We ran PET-OMat-S (machine-learned potential) on TiZnCs₂Te₄ [I-42m] and found that its atomic volume is 38.9 Å^3/atom.